Simulation summary

r²SCAN+rVV10 run on Al₄Ge₄NiS₁₂Zn₂ (I4̄2m, #121) finished: magnetic moment = 0.00 μB per atom